First-principles data

We ran transition-state theory on rev-vdW-DF2//r²SCAN+rVV10 on the reaction Si-H* + HfCl4 → Si-HfCl3* + HCl on (110)-oriented silicon terminated with one hydrogen per topmost surface atom (1.25 nm² periodic slab, gas held at 10 Pa) (remark: this method missed its lab check on sticking probabilities; with estimated vibrations) and found that its common logarithm of the net per-site reaction rate in s⁻¹ at 150 °C, competition from other reactions ignored is -21.6, its common logarithm of the net per-site reaction rate in s⁻¹ at 250 °C, competition from other reactions ignored is -17.5, its common logarithm of the net per-site reaction rate in s⁻¹ at 350 °C, competition from other reactions ignored is -14.7 and its common logarithm of the net per-site reaction rate in s⁻¹ at 450 °C, competition from other reactions ignored is -12.7.
We ran r²SCAN+rVV10 on the reaction O-H* + Ru(EtCp)2 → O-Ru(EtCp)* + EtCpH (Ru(EtCp)2 = bis(ethylcyclopentadienyl)ruthenium) at a full inhibitor layer of aniline (bound by aniline + OH* → C6H6N* + H2O; 2.7 per nm²), less one molecule per cell, on amorphous MoO3 with 4.1 OH per nm² (a model of molybdenum's native oxide) (1.46 nm² cell) (remark: not checked against measurements; an unconfirmed saddle; one patch of a glass that a learned potential made) and found that its transition-state energy relative to the separated reactants is -0.55 eV, its energy barrier with respect to the adsorbed state is 0.42 eV and its change in transition-state energy on inhibition, inhibited minus uninhibited, most favourable site on each surface is -0.42 eV.
When H2O adsorbed on a full inhibitor layer of aniline (bound by aniline → C6H6N* + ½ H2; 2.7 per nm²) on clean (110) facet of W (1.48 nm² of surface per supercell) is calculated with r²SCAN+rVV10 (remark: this method missed its lab check on layers' densities and losses), the energy of molecular adsorption, with negative values meaning bound is -0.42 eV.
We ran ωB97M-V//r²SCAN+rVV10 on the reaction O-H* + Hf(NEtMe)4 → O-Hf(NEtMe)3* + HNEtMe (Hf(NEtMe)4 = tetrakis(ethylmethylamido)hafnium) on low-cristobalite SiO<sub>2</sub>(101) carrying 4.9 single (non-geminal) silanols per nm² (1.63 nm² of surface per supercell) (remark: not checked against measurements) and found that its reaction energy from the separated reactants to the adsorbed products is -2.68 eV, its reaction energy to the fully separated products, referenced to the separated reactants is -1.77 eV and its product desorption energy is 0.92 eV.
We ran transition-state theory on rev-vdW-DF2//r²SCAN+rVV10 (no better than guessing on published processes) on the initial uptake of Mo(CO)6 with no inhibitor on TiN(111), with a full layer of NH in the places of the next N versus amorphous SiO2 with 4.1 OH per nm² (precursor at 10 Pa) (remark: this method missed its lab check on sticking probabilities; first steps on ideal surfaces, not a film's selectivity; one patch of a glass that a learned potential made; the slab has a lower form; this approach missed its lab check on selectivity; uptake on NH-covered TiN may be too low) and found that its common logarithm of the uptake-rate ratio NH-covered TiN/SiO<sub>2</sub> at 150 °C is -3.2, its common logarithm of the uptake-rate ratio NH-covered TiN/SiO<sub>2</sub> at 250 °C is -2.3 and its common logarithm of the uptake-rate ratio NH-covered TiN/SiO<sub>2</sub> at 350 °C is -1.7.
When the reaction MoCl5 → MoCl4* + Cl* at a full inhibitor layer of CF3C2H4SH (bound by CF3C2H4SH → C3H4SF3* + ½ H2; 5.6 per nm²), less one molecule per cell, on bare (100) face of TiN (1.78 nm² of surface per supercell) is calculated with optB88-vdW//r²SCAN+rVV10 (remark: not checked against measurements; its electronic state is in doubt), the energy barrier with respect to the adsorbed state is 1.38 eV.
We ran transition-state theory on r²SCAN+rVV10 on the reaction [C6H5N]H* + AlEt3 → [C6H5N]AlEt2* + C2H6 (AlEt3 = triethylaluminium) at a full inhibitor layer of aniline (bound by aniline → C6H6N* + ½ H2; 5.4 per nm²) on clean (111) facet of Cu (1.48 nm² periodic slab, gas held at 10 Pa) (remark: not checked against measurements; a lower path may exist; from a constrained structure, not a true saddle; with estimated vibrations) and found that its log10 of the prefactor of the reaction from the adsorbed state in s⁻¹ at 250 °C is 11.7 and its log10 of the surface reaction rate constant relative to the adsorbed state, k in s⁻¹, T = 250 °C is -35.5.
We ran r²SCAN+rVV10 on the reaction MoCl5 → MoCl4* + Cl* at a full inhibitor layer of acetylacetone (enol) (bound by Hacac + OH* → C5H7O2* + H2O; 2.5 per nm²), less one molecule per cell, on amorphous-like RuO<sub>2</sub> layer on Ru(0001) with 3.8 surface OH per nm² (modelling Ru's native oxide) (1.57 nm² of surface per supercell) (remark: one patch of a glass that a learned potential made) and found that its length of the reacting Mo–Cl bond in the transition-state structure is 3.12 Å and its length of the reacting Cl–Ru bond in the transition-state structure is 2.38 Å.
When the reaction [C4H12NSi]* + Hf(NMe2)4 → NMe2* + [C4H12NSi]Hf(NMe2)3* (Hf(NMe2)4 = tetrakis(dimethylamido)hafnium) at a full inhibitor layer of bis(dimethylamino)dimethylsilane (bound by SiMe2(NMe2)2 → SiC4H12N* + C2H6N*; 1.3 per nm²) on bare cubic TaN(100), distorted (1.54 nm² cell, gas at 10 Pa) is calculated with transition-state theory on r²SCAN+rVV10 (remark: not checked against measurements; from a constrained structure, not a true saddle; its electronic state is in doubt; the ideal slab's distortion is peculiar to this cell; with estimated vibrations), the log10 of the prefactor of the reaction from the adsorbed state in s⁻¹ at 250 °C is 6.6 and the log10 of the surface reaction rate constant relative to the adsorbed state, k in s⁻¹, T = 250 °C is -24.0.
When the reaction Si3H8 → SiH(SiH3)2* + H* on amorphous HfO<sub>2</sub> with 6.7 OH/nm² (1.19 nm² periodic slab, gas held at 10 Pa) is calculated with transition-state theory on HSE06-D3(BJ)//r²SCAN+rVV10 (remark: r2SCAN+rVV10 missed its lab check on sticking probabilities; one patch of a glass that a learned potential made; with estimated vibrations), the log10 of the surface reaction rate constant relative to the adsorbed state, k in s⁻¹, T = 250 °C is 0.9.
When a full inhibitor layer of aniline (bound by aniline → C6H6N* + ½ H2) on clean (111) facet of Rh (0.99 nm² periodic slab, molecular surface concentration 3.0 nm⁻²) is calculated with RPBE//r²SCAN+rVV10 (remark: r2SCAN+rVV10 missed its lab check on layers' densities and losses; its electronic state is in doubt), the average ΔE of reaction per molecule is 0.70 eV.
We ran r²SCAN+rVV10 on MoCl5 adsorbed on a full inhibitor layer of (dimethylamino)trimethylsilane (bound by SiMe3(NMe2) + H* → SiC3H9* + C2H7N; 2.3 per nm²), less one molecule per cell, on hydroxylated rutile SnO2(110), with 4.7 terminal OH and 4.7 bridging OH per nm² (1.29 nm² cell) (remark: not checked against measurements; sensitive to the slab's thickness) and found that its energy of molecular adsorption, with negative values meaning bound is -1.43 eV.
When the reaction Ru(tmm)(CO)3 → Ru(tmm)(CO)2* + CO* (Ru(tmm)(CO)3 = tricarbonyl(trimethylenemethane)ruthenium) at a full inhibitor layer of 1,2-ethanedithiol (bound by ethanedithiol → C2H5S2* + ½ H2; 3.2 per nm²) on clean (0001) facet of Ru (1.57 nm² periodic slab, gas held at 10 Pa) is calculated with transition-state theory on r²SCAN+rVV10 (remark: not checked against measurements; from a constrained structure, not a true saddle; the inhibitors move aside, over an unknown barrier; the top may be a constrained point on the way into the layer; with estimated vibrations), the Arrhenius activation energy of the reaction from the adsorbed state at 250 °C is 0.15 eV, the log10 of the prefactor of the reaction from the adsorbed state in s⁻¹ at 250 °C is 12.8, the log10 of the surface reaction rate constant relative to the adsorbed state, k in s⁻¹, T = 250 °C is 11.4, the log10(k_−1/s⁻¹) for the reverse step at 250 °C is 3.5 and the log10 of forward reaction events per site per second at 250 °C, disregarding the reverse reaction is 1.6.
When Mo(CO)6 adsorbed on OH-terminated wurtzite ZnO(0001) with a bridging hydroxyl density of 5.6 nm⁻² (1.08 nm² periodic slab, gas held at 10 Pa) is calculated with transition-state theory on optB88-vdW//r²SCAN+rVV10 (remark: not checked against measurements; the polar slab has an unscreened field), the log10 of the equilibrium fractional coverage by the intact molecule at 250 °C, ignoring reactions is -8.3.
We ran r²SCAN+rVV10 on the reaction [C4H9S]* + MoCl5 → Cl* + [C4H9S]MoCl4 at a full inhibitor layer of butanethiol (bound by BuSH → C4H9S* + ½ H2; 5.4 per nm²) on clean (111) facet of Pt (1.67 nm² of surface per supercell) and found that its length of the reacting Mo–S bond in the transition-state structure is 2.28 Å, its length of the reacting Mo–Cl bond in the transition-state structure is 3.15 Å and its length of the reacting Cl–Pt bond in the transition-state structure is 2.44 Å.
We ran transition-state theory on optB88-vdW//r²SCAN+rVV10 on bis(ethylcyclopentadienyl)ruthenium adsorbed on a full inhibitor layer of 1,2-ethanedithiol (bound by ethanedithiol + NH2* → C2H5S2* + NH3; 3.4 per nm²), less one molecule per cell, on amorphous Si<sub>3</sub>N<sub>4</sub> with 4.3×10¹⁴ cm⁻² NH<sub>2</sub> and 4.3×10¹⁴ cm⁻² NH (1.16 nm² periodic slab, gas held at 10 Pa) (remark: not checked against measurements; one patch of a glass that a learned potential made; the reference layer relaxed to a lower form; the slab has a lower form; with estimated vibrations) and found that its log10 of the equilibrium fractional coverage by the intact molecule at 250 °C, ignoring reactions is -4.6.
When the reaction O-H* + MoO2Cl2 → O-MoO2Cl* + HCl on GaN(0001) with 3/4 ML OH and 1/4 ML H<sub>2</sub>O on the top-layer Ga atoms (1.05 nm² periodic slab, gas held at 10 Pa) is calculated with transition-state theory on optB88-vdW//r²SCAN+rVV10 (remark: r2SCAN+rVV10 missed its lab check on sticking probabilities; a lower path may exist; other bonds change too; the polar slab has an unscreened field; the slab has a lower form), the log10(k_−1/s⁻¹) for the reverse step at 250 °C is 10.5 and the base-10 logarithm of the reactive sticking coefficient, 250 °C is -4.0.
We ran transition-state theory on optB88-vdW//r²SCAN+rVV10 on MoCl5 adsorbed on a full inhibitor layer of aniline (bound by aniline → C6H6N* + H*; 3.6 per nm²) on clean CoSi<sub>2</sub>(111) terminated by a Si-Co-Si trilayer (1.10 nm² of surface per supercell) (remark: not checked against measurements; the adsorbed precursor is ionized, so this holds only at about one per cell; with estimated vibrations) and found that its E<sub>a</sub>(molecular desorption, 400 °C) in the Arrhenius rate law is 1.10 eV, its decadic logarithm of the molecular desorption rate constant in s⁻¹ at 250 °C is 6.2, its decadic logarithm of the molecular desorption rate constant in s⁻¹ at 400 °C is 8.6 and its decadic logarithm of the molecular desorption rate constant in s⁻¹ at 550 °C is 10.1.
When the reaction Ru(PhEt)(Et-chd) → Ru(PhEt)* + Et-chd (Ru(PhEt)(Et-chd) = (1-ethyl-1,4-cyclohexadiene)(ethylbenzene)ruthenium) on amorphous Al<sub>2</sub>O<sub>3</sub> with a surface F density of 7.2 nm⁻² (1.11 nm² periodic slab, gas held at 10 Pa) is calculated with transition-state theory on optB88-vdW//r²SCAN+rVV10 (remark: not checked against measurements; one patch of a glass that a learned potential made; the slab has a lower form), the activation energy from the local Arrhenius slope for gaseous product desorption at 250 °C is 0.56 eV and the log10[k<sub>des</sub>(product) (s⁻¹)] at 250 °C is 10.9.
We ran rev-vdW-DF2//r²SCAN+rVV10 on the reaction Ru(EtCp)2 → C14H17Ru* + H* (by C-H scission, on the surface's metal atoms; Ru(EtCp)2 = bis(ethylcyclopentadienyl)ruthenium) on bare W<sub>2</sub>N(001) (tetragonal, β-Mo<sub>2</sub>N-type) (1.46 nm² of surface per supercell) (remark: r2SCAN+rVV10 missed its lab check on barriers; crowded by its periodic images; its electronic state is in doubt; the adsorbed molecule has a nearly broken bond; the slab has a lower form) and found that its energy barrier with respect to the adsorbed state is 0.20 eV.
When the reaction Si(OH)(OtBu)3 → Si(OtBu)3* + OH* (Si(OH)(OtBu)3 = tris(tert-butoxy)(hydroxy)silane) at a full inhibitor layer of (dimethylamino)trimethylsilane (bound by SiMe3(NMe2) → SiC5H14N* + ½ H2; 2.0 per nm²) on clean (110) facet of Mo (1.54 nm² periodic slab, gas held at 10 Pa) is calculated with transition-state theory on r²SCAN+rVV10 (remark: not checked against measurements; a product has no bond to the surface, and might desorb; from a constrained structure, not a true saddle; other bonds change too; the inhibitors move aside, over an unknown barrier; with estimated vibrations), the common logarithm of the net per-site reaction rate in s⁻¹ at 150 °C, competition from other reactions ignored is -16.1, the common logarithm of the net per-site reaction rate in s⁻¹ at 250 °C, competition from other reactions ignored is -13.7 and the common logarithm of the net per-site reaction rate in s⁻¹ at 350 °C, competition from other reactions ignored is -12.1.
We ran transition-state theory on HSE06-D3(BJ)//r²SCAN+rVV10 on the reaction [C4H9S]* + HfCl4 → Cl* + [C4H9S]HfCl3 at a full inhibitor layer of butanethiol (bound by BuSH + OH* → C4H9S* + H2O; 5.8 per nm²) on OH-terminated hexagonal La<sub>2</sub>O<sub>3</sub>(0001) at a coverage of 10.0 OH nm⁻² (1.20 nm² periodic slab, gas held at 10 Pa) (remark: not checked against measurements; a higher saddle may lie on the way; from a constrained structure, not a true saddle; other bonds change too; the slab has a lower form; the surface has many forms, and lower ones may exist; with estimated vibrations) and found that its log10 of the surface reaction rate constant relative to the adsorbed state, k in s⁻¹, T = 250 °C is -9.9.
When the initial uptake of bis(ethylbenzene)molybdenum with no inhibitor on bare Mo(110) surface versus the bare amorphous Al<sub>2</sub>O<sub>3</sub> surface (gas-phase precursor at a pressure of 10 Pa) is calculated with transition-state theory on rev-vdW-DF2//r²SCAN+rVV10 (no better than guessing on published processes) (remark: this method missed its lab check on sticking probabilities; first steps on ideal surfaces, not a film's selectivity; one patch of a glass that a learned potential made; this approach missed its lab check on selectivity; uptake on Mo(110) may be too high; uptake on bare Al2O3 is rough), the uptake rate ratio, Mo(110) versus bare Al<sub>2</sub>O<sub>3</sub> (log10), at 250 °C is 6.9 and the uptake rate ratio, Mo(110) versus bare Al<sub>2</sub>O<sub>3</sub> (log10), at 350 °C is 7.1.
We ran transition-state theory on r²SCAN+rVV10 on the reaction [C6H5N]H* + Ru(EtCp)2 → [C6H5N]Ru(EtCp)* + EtCpH (Ru(EtCp)2 = bis(ethylcyclopentadienyl)ruthenium) at a full inhibitor layer of aniline (bound by aniline + OH* → C6H6N* + H2O; 4.3 per nm²), less one molecule per cell, on amorphous InGaZnO4 with 6.9 OH per nm² (1.16 nm² cell, gas at 10 Pa) (remark: not checked against measurements; a higher saddle may lie on the way; crowded by its periodic images; one patch of a glass that a learned potential made; the slab has a lower form; with estimated vibrations) and found that its log10 of the prefactor of the reaction from the adsorbed state in s⁻¹ at 250 °C is 12.7 and its log10 of the surface reaction rate constant relative to the adsorbed state, k in s⁻¹, T = 250 °C is -27.4.